Formula & Symmetry & System & Method & Result \\
\hline
CoPt3Ni2(100) surface & #12 & 12.9 Å film & HSE & density of states within about 0.2 eV of the Fermi energy 0.249 states/eV per atom; spin polarisation near the Fermi level 6.24 %; largest local spin magnetic moment μ_spin 2.450 μB \\
YScAu2Ge2 & P3m1 & - & r²SCAN+D3(BJ)+SOC & density of states within about 0.2 eV of the Fermi energy 0.339 states/eV per atom \\